| Formula | Symmetry | System | Method | Remark | RPA-calculated mean Li half-cell voltage on discharge to 1.5 V [V] |
|---|---|---|---|---|---|
| NaBiO2 | C2/c | - | the RPA on a reaction (on r2SCAN's orbitals) | - | 1.74 |
| ZrSnO4 | P2/c | reaction: cathode_Li | the RPA on a reaction (on r2SCAN's orbitals, with some energies from r2SCAN) | from its rivals | 1.82 |
| orthorhombic Al2SnO4 | Ama2 | - | the RPA on a reaction (on r2SCAN's orbitals, with some energies from r2SCAN) | from its rivals | 2.30 |
| CsBiO2 | C2/c | - | the RPA on a reaction (on r2SCAN's orbitals, with some energies from r2SCAN) | with the correction of another form of a product | 1.83 |